Computed values

amorphous InGaZnO4 (cooled at 3 K/ps), O atom (bonded to 1 In and 2 Ga at 1.87 to 2.23 Å), defect-free, quenched sample 7 by LAK on r2SCAN geometries (remark: such values missed their lab check; a learned potential made the glass) → electric quadrupole coupling constant C_Q of the O-17 nucleus 5.92 MHz